First-principles data

Compound  Method  Remark  Formation energy when neutral (from hcp Hf, O2 gas, bcc W and solid Se) [eV]
Hf_W+O_Se complex, two substituents on neighbouring sites, in isolated free-standing monolayer 2H-WSe₂  HSE06  not checked against measurements  -2.67